Relaxed structures from a DFT study of interstitial O near the interface of SiO2 on the polar faces of 4H-SiC (model 3)

They can include metastable forms and reference structures, such as a clean host or a free molecule. Learned potentials proposed many of the starting structures, and made any amorphous part.

A periodic cell (C182H16O125Si238), relaxed in HSE06:
561
Lattice="10.6704 11.089 0 -11.524 11.089 0 -0.2774 0.1456 26.3739" pbc="T T T"
C 4.118 4.498 0.61
C 3.27 7.489 0.594
C 3.685 15.582 0.617
C 2.844 18.57 0.594
C -0.971 3.014 0.738
C -5.593 9.643 0.69
C 5.504 9.65 0.686
C -3.497 11.877 0.686
C 7.603 11.88 0.677
C -6.498 12.615 0.71
C 4.597 12.616 0.711
C -1.399 14.102 0.742
C -4.391 14.856 0.684
C 6.7 14.853 0.688
C 0.035 0.055 0.755
C 1.954 2.183 0.754
C 1.151 5.222 0.752
C -1.806 5.969 0.796
C -4.791 6.708 0.772
C 6.309 6.713 0.768
C 0.33 8.174 0.799
C -2.589 8.98 0.821
C 8.509 8.981 0.824
C -8.688 10.412 0.839
C 2.406 10.414 0.839
C -0.394 11.144 0.758
C 1.525 13.273 0.759
C 0.722 16.31 0.757
C -2.231 17.057 0.804
C -0.096 19.261 0.801
Si -7.813 13.842 1.243
Si 3.281 13.84 1.249
Si 0.724 3.499 1.345
Si -2.254 4.244 1.327
Si 2.862 5.743 1.27
Si -6.091 7.939 1.311
Si 5.007 7.944 1.305
Si -6.914 10.885 1.29
Si 4.182 10.887 1.29
Si -1.757 12.354 1.286
Si 9.342 12.355 1.282
Si -4.791 13.118 1.318
Si 6.306 13.116 1.318
Si 0.295 14.587 1.349
Si -2.679 15.333 1.332
Si -5.679 16.073 1.309
Si 5.413 16.07 1.313
Si 2.433 16.828 1.275
Si -0.109 6.457 1.373
Si -3.074 7.205 1.354
Si 2.025 8.661 1.38
Si -0.872 9.446 1.414
Si -3.926 10.182 1.377
Si 7.172 10.185 1.373
Si -0.536 17.546 1.378
Si -3.498 18.295 1.357
Si 1.6 19.747 1.379
Si -1.298 20.536 1.415
Si -9.901 11.634 1.628
Si 1.194 11.635 1.63
C 0.745 3.499 3.235
C -2.246 4.237 3.219
C 2.883 5.731 3.18
C -3.085 7.216 3.236
C -6.092 7.941 3.205
C 5.006 7.942 3.201
C -3.934 10.162 3.247
C 7.164 10.163 3.243
C -6.931 10.888 3.203
C 4.165 10.888 3.202
C -1.798 12.365 3.208
C 9.301 12.365 3.204
C -4.799 13.111 3.206
C 6.298 13.11 3.204
C 3.292 13.85 3.172
C -7.804 13.851 3.169
C 0.317 14.588 3.239
C -2.673 15.326 3.224
C -5.668 16.07 3.198
C 5.427 16.069 3.2
C 2.454 16.82 3.185
C -3.51 18.305 3.238
C -0.1 6.459 3.255
C 2.037 8.666 3.264
C -0.923 9.426 3.289
C -0.527 17.549 3.26
C 1.612 19.755 3.265
C -1.348 20.515 3.289
C -9.911 11.632 3.417
C 1.184 11.632 3.419
Si 2.457 4.002 3.83
Si -3.525 5.475 3.839
Si 4.581 6.216 3.832
Si 5.872 11.387 3.848
Si -3.088 13.598 3.842
Si 8.01 13.598 3.838
Si -6.09 14.345 3.822
Si 5.007 14.344 3.822
Si 2.028 15.091 3.833
Si -3.951 16.564 3.841
Si 4.153 17.304 3.836
Si 0.309 1.793 3.909
Si -0.535 4.736 3.861
Si 1.608 6.944 3.871
Si -1.374 7.696 3.88
Si -4.378 8.432 3.852
Si 6.72 8.433 3.85
Si -7.357 9.17 3.865
Si 3.74 9.169 3.862
Si 0.765 9.885 3.947
Si -2.221 10.652 3.877
Si 8.877 10.653 3.874
Si -5.226 11.387 3.851
Si -8.181 12.138 3.889
Si 2.915 12.137 3.889
Si -0.12 12.882 3.912
Si -0.962 15.826 3.866
Si 1.181 18.034 3.875
Si -1.8 18.786 3.883
Si 0.34 20.975 3.948
C 2.463 4 5.732
C -3.521 5.475 5.733
C 4.587 6.216 5.728
C -4.377 8.428 5.744
C 6.721 8.428 5.742
C -5.224 11.384 5.744
C 5.874 11.383 5.739
C -3.088 13.601 5.739
C 8.01 13.6 5.734
C -6.082 14.345 5.721
C 5.015 14.345 5.719
C 2.034 15.09 5.734
C -3.948 16.564 5.735
C 4.158 17.306 5.73
C 0.32 1.787 5.786
C -0.525 4.739 5.753
C 1.611 6.95 5.761
C -1.378 7.694 5.768
C -7.358 9.175 5.759
C 3.739 9.173 5.755
C 0.76 9.9 5.818
C -2.229 10.647 5.767
C 8.869 10.647 5.764
C -8.194 12.134 5.773
C 2.903 12.134 5.771
C -0.108 12.877 5.789
C -0.954 15.829 5.758
C 1.184 18.041 5.766
C -1.805 18.785 5.771
C 0.334 20.99 5.819
Si 6.297 13.11 6.346
Si -5.658 16.072 6.349
Si 5.438 16.072 6.347
Si 0.758 3.514 6.382
Si -2.234 4.242 6.353
Si 2.888 5.72 6.372
Si -0.095 6.464 6.384
Si -3.09 7.199 6.365
Si -6.084 7.936 6.372
Si 5.014 7.936 6.368
Si 2.041 8.668 6.406
Si -0.954 9.413 6.408
Si -3.941 10.148 6.371
Si 7.157 10.148 6.367
Si -6.925 10.895 6.386
Si 4.173 10.893 6.379
Si -9.912 11.642 6.404
Si 1.185 11.642 6.4
Si -1.812 12.373 6.386
Si 9.287 12.373 6.381
Si -4.801 13.111 6.351
Si -7.781 13.862 6.37
Si 3.315 13.863 6.367
Si 0.33 14.603 6.386
Si -2.662 15.332 6.358
Si 2.46 16.81 6.375
Si -0.523 17.554 6.39
Si -3.516 18.289 6.367
Si 1.615 19.758 6.411
Si -1.38 20.504 6.411
C -2.224 4.247 8.232
C -3.082 7.202 8.246
C -4.802 13.108 8.233
C 6.296 13.106 8.227
C 3.308 13.861 8.246
C -2.653 15.336 8.239
C -5.66 16.073 8.235
C 5.437 16.074 8.231
C -3.507 18.291 8.249
C 0.764 3.512 8.27
C 2.884 5.723 8.26
C -0.088 6.473 8.272
C -6.087 7.933 8.258
C 5.011 7.933 8.254
C 2.038 8.673 8.293
C -0.95 9.415 8.295
C -3.939 10.14 8.258
C 7.159 10.139 8.252
C -6.932 10.893 8.268
C 4.166 10.89 8.258
C -9.916 11.642 8.296
C 1.183 11.642 8.29
C -1.807 12.368 8.261
C 9.292 12.368 8.254
C -7.787 13.859 8.252
C 0.335 14.602 8.273
C 2.457 16.813 8.264
C -0.516 17.564 8.279
C 1.611 19.764 8.299
C -1.376 20.509 8.3
Si -3.939 3.752 8.827
Si -4.367 14.84 8.838
Si 2.043 2.281 8.915
Si -0.948 3.002 8.868
Si 4.153 4.488 8.883
Si 1.183 5.238 8.906
Si -1.796 5.978 8.873
Si -4.788 6.711 8.862
Si 6.31 6.712 8.86
Si 3.309 7.436 8.915
Si 0.332 8.193 8.938
Si -2.652 8.914 8.915
Si -5.651 9.656 8.884
Si 5.448 9.656 8.877
Si -8.637 10.401 8.918
Si 2.462 10.4 8.907
Si -0.527 11.14 8.916
Si 10.565 11.146 8.927
Si -3.517 11.871 8.864
Si 7.584 11.87 8.855
Si -6.514 12.626 8.879
Si 4.579 12.625 8.864
Si 1.616 13.371 8.913
Si -1.377 14.094 8.874
Si 3.727 15.577 8.883
Si 0.756 16.328 8.91
Si -2.223 17.064 8.882
Si 2.881 18.527 8.921
Si -0.095 19.285 8.944
Si -3.077 20.004 8.914
C -0.946 2.991 10.744
C -3.934 3.755 10.687
C -4.778 6.715 10.736
C -3.522 11.862 10.737
C 7.579 11.858 10.725
C 4.568 12.624 10.745
C -4.364 14.845 10.703
C -5.205 17.807 10.733
C -0.112 0.066 10.835
C 4.142 4.489 10.771
C 1.178 5.241 10.803
C -1.777 5.983 10.754
C 3.301 7.432 10.822
C -2.639 8.904 10.826
C -5.653 9.649 10.766
C 5.446 9.65 10.76
C -8.638 10.406 10.812
C 2.462 10.403 10.798
C -0.526 11.142 10.816
C -6.519 12.626 10.767
C -9.477 13.377 10.82
C 1.62 13.378 10.818
C -1.378 14.084 10.753
C 3.718 15.578 10.774
C 0.751 16.332 10.805
C -2.205 17.067 10.768
C 2.873 18.522 10.829
C -3.065 19.995 10.824
C 0.341 8.206 10.855
C -0.088 19.301 10.861
Si -2.215 4.247 11.295
Si -5.222 4.985 11.292
Si -4.796 13.12 11.31
Si 6.297 13.111 11.267
Si -2.652 15.336 11.324
Si -5.656 16.082 11.292
Si 0.74 3.516 11.401
Si -3.072 7.157 11.424
Si -6.073 7.918 11.383
Si 5.025 7.92 11.378
Si -3.942 10.138 11.38
Si 7.158 10.138 11.375
Si -6.921 10.891 11.393
Si 4.176 10.892 11.378
Si -9.916 11.65 11.433
Si 1.189 11.645 11.42
Si -1.836 12.364 11.388
Si 9.241 12.383 11.418
Si 0.314 14.607 11.401
Si -3.5 18.251 11.423
Si 2.872 5.703 11.466
Si -0.085 6.476 11.452
Si -9.045 8.697 11.493
Si 2.053 8.697 11.479
Si -0.942 9.433 11.501
Si -7.763 13.87 11.463
Si 3.336 13.869 11.46
Si 2.445 16.792 11.471
Si -0.511 17.569 11.456
Si -1.372 20.529 11.508
C -2.188 4.258 13.115
C -5.24 4.991 13.104
C -4.775 13.114 13.14
C 6.291 13.09 13.074
C -5.684 16.1 13.098
C 7.145 10.113 13.248
C -2.638 15.328 13.161
C 0.71 3.524 13.28
C -3.067 7.107 13.345
C -6.067 7.882 13.254
C 5.028 7.89 13.251
C -3.954 10.113 13.252
C -6.899 10.889 13.274
C 4.198 10.889 13.259
C -9.915 11.685 13.315
C 1.198 11.676 13.301
C -1.859 12.348 13.292
C 9.185 12.397 13.342
C 0.283 14.613 13.278
C -3.496 18.204 13.34
C 2.86 5.684 13.425
C -0.061 6.489 13.37
C -9.012 8.725 13.431
C 2.087 8.727 13.411
C -7.726 13.877 13.434
C 3.372 13.876 13.438
C 2.437 16.769 13.43
C -0.49 17.582 13.366
C -0.933 9.454 13.461
C -1.366 20.556 13.467
Si 0.24 1.803 13.83
Si -2.814 2.661 13.839
Si -4.353 8.351 13.826
Si 6.741 8.357 13.826
Si -5.194 11.426 13.788
Si 5.903 11.428 13.755
Si -0.158 12.879 13.81
Si -3.109 13.641 13.787
Si -0.585 4.765 13.876
Si -3.56 5.267 13.858
Si 4.623 6.155 13.854
Si 3.859 9.171 13.944
Si -8.16 12.119 13.911
Si 2.943 12.116 13.905
Si -5.889 14.427 13.876
Si 5.225 14.395 13.869
Si -1.01 15.859 13.887
Si -4.012 16.385 13.857
Si 4.207 17.229 13.851
Si 2.389 3.921 14.025
Si 1.647 7.006 14.02
Si -1.38 7.682 13.997
Si -7.234 9.163 13.961
Si -2.308 10.645 13.977
Si 8.78 10.668 13.984
Si 1.962 15.006 14.03
Si 1.218 18.087 14.034
Si -1.809 18.778 13.997
Si -10.287 10.001 14.061
Si 0.815 9.995 14.051
C -3.932 3.735 15.08
C -4.515 15.004 15.247
O 0.089 1.884 15.441
O -4.38 8.236 15.447
O -5.099 11.59 15.406
O 6.028 11.654 15.368
O -0.33 12.945 15.417
O -3.492 14.035 15.36
O -0.901 4.837 15.506
O 4.837 5.949 15.47
H -1.401 7.656 15.479
O 6.704 8.25 15.45
O -8.104 11.94 15.533
O 2.996 11.933 15.527
O -1.266 15.985 15.513
O 4.43 17.013 15.459
H -1.834 18.749 15.478
O -6.856 9.124 15.59
O 4.232 9.154 15.573
O -2.633 10.689 15.605
O 8.46 10.685 15.617
O 2.052 3.646 15.656
O 1.757 7.223 15.655
O 1.019 10.248 15.694
O -10.085 10.259 15.705
O 1.616 14.72 15.656
O 1.31 18.268 15.676
H -3.93 3.729 16.165
H -4.826 15.307 16.236
Si 7.112 11.109 16.433
Si 1.014 2.665 16.503
Si -5.528 8.724 16.478
Si 5.551 8.752 16.469
Si -3.976 11.083 16.451
Si 0.573 13.733 16.493
Si -9.131 11.271 16.587
Si 1.969 11.262 16.579
Si -0.595 4.897 17.091
Si 4.678 6.072 17.066
Si -1.004 15.974 17.102
Si 4.291 17.121 17.055
Si 1.837 6.789 17.211
Si 1.432 17.837 17.233
O -4.766 9.91 17.271
O 6.304 9.954 17.253
O 1.267 12.538 17.313
O -9.823 12.554 17.32
O 7.477 12.292 17.449
O 0.013 3.453 17.497
O 0.561 5.908 17.476
O 3.145 5.902 17.472
O -5.86 7.508 17.487
O 5.196 7.551 17.488
O -3.589 12.211 17.51
O -0.445 14.504 17.48
O 0.185 16.927 17.549
O 2.758 16.971 17.475
O -8.39 10.549 17.813
O 2.712 10.542 17.806
O 5.077 15.925 17.78
O -6.067 15.982 17.824
O -1.776 5.489 18.033
O -2.193 16.591 18.02
O 1.808 7.873 18.407
O 1.398 18.941 18.414
Si 7.178 12.745 18.948
O -4.524 14.25 18.947
Si -3.932 12.747 18.963
O 6.619 14.258 19.008
Si -5.813 15.185 19.204
Si 5.307 15.184 19.195
Si -1.475 6.276 19.448
O -0.587 7.65 19.434
Si -8.523 10.539 19.425
Si 2.583 10.535 19.419
Si -1.898 17.361 19.443
O -1.009 18.733 19.434
O -7.069 14.265 19.643
O 4.052 14.261 19.633
Si 0.908 8.229 19.72
O -5.004 11.779 19.708
O 6.102 11.765 19.671
Si 0.489 19.305 19.718
O -9.94 9.826 19.835
O 1.16 9.838 19.839
O -2.551 12.734 19.808
O 8.574 12.658 19.763
O -7.27 9.629 19.92
O 3.833 9.615 19.91
O -2.924 6.703 19.996
O -3.349 17.78 19.997
O -8.473 12.032 20.067
O 2.645 12.029 20.058
O -5.103 5.226 20.315
O -5.511 16.281 20.348
O -0.699 5.187 20.378
O -1.128 16.26 20.366
O 5.867 7.845 20.514
O -5.226 7.879 20.501
Si -4.327 6.566 20.77
Si -7.691 13.27 20.77
Si 3.428 13.267 20.76
Si -4.743 17.631 20.786
Si -6.324 8.942 21.036
Si 4.777 8.928 21.029
O 1.367 7.632 21.166
O 0.943 18.713 21.169
Si -5.257 11.696 21.314
Si 5.858 11.682 21.282
Si 8.64 12.738 21.369
Si -2.493 12.799 21.412
O 5.594 10.151 21.728
O -6.517 12.629 21.684
O 4.607 12.621 21.664
O -1.634 3.137 21.797
Si -0.746 4.474 21.824
O -5.521 10.163 21.755
O -8.613 14.146 21.759
O 2.509 14.138 21.756
Si -1.169 15.587 21.83
O -2.122 14.291 21.862
O -7.281 8.13 22.042
O 3.812 8.142 22.046
O 9.692 11.695 21.997
O -1.419 11.766 22.023
O -3.94 12.338 22.002
O 7.183 12.314 21.961
O 2.794 5.71 22.101
O 2.368 16.786 22.095
O -3.993 6.394 22.347
Si 2.471 7.287 22.3
Si 2.049 18.363 22.298
O 0.274 15.223 22.426
O -4.395 17.46 22.361
O 0.696 4.162 22.451
Si 2.296 4.265 22.629
Si 1.872 15.339 22.621
O -1.498 5.484 22.808
O -1.857 16.664 22.799
O 8.78 9.596 23.281
O -2.351 9.655 23.281
Si -2.87 5.999 23.427
Si -3.263 17.069 23.435
Si 9.506 11.034 23.451
Si -1.603 11.079 23.464
O 2.023 7.61 23.861
O 1.608 18.678 23.862
O -11.221 11.042 24.125
O -0.132 11.051 24.128
O 2.714 4.196 24.209
O 2.268 15.276 24.207
O -2.41 7.286 24.27
O -2.895 18.34 24.339
Si -3.023 8.741 24.433
Si -3.46 19.819 24.443
O -3.414 4.974 24.52
O 6.457 8.656 24.531
O -2.504 11.932 24.489
O 8.586 11.881 24.461
O -3.739 15.959 24.479
O -4.626 8.611 24.551
O -6.24 15.244 24.619
O 4.821 15.157 24.637
O -7.119 9.088 24.699
O 3.963 9.118 24.7
O -5.132 11.086 24.686
O 5.935 11.135 24.69
O -4.425 13.501 24.687
O 6.772 13.544 24.673
O 4.072 6.413 24.771
O 3.655 17.471 24.773
Si 3.916 4.831 25.116
Si -7.917 7.713 25.057
Si 3.169 7.74 25.057
Si 3.476 15.89 25.12
Si -5.702 9.659 25.212
Si 5.381 9.694 25.206
Si -3.942 12.076 25.21
Si 7.165 12.089 25.198
Si -4.768 14.963 25.203
Si 6.314 14.967 25.212
Si -10.702 11.487 25.577
Si 0.392 11.49 25.58
O 1.364 1.968 25.729
O 0.935 13.059 25.734
O -2.54 9.411 25.813
O 8.553 9.41 25.815
O -9.354 10.556 25.805
O 1.738 10.557 25.806
H -1.213 3.182 26.014
H 0.819 5.359 26.029
H 6.051 6.861 26.047
H -6.766 12.743 25.986
H 4.325 12.746 25.987
H -1.641 14.271 26.019
H 0.39 16.447 26.033
H -2.053 6.135 26.081
H -5.05 6.854 26.052
H 0.051 8.332 26.077
H -2.478 17.22 26.09
H -0.376 19.417 26.078
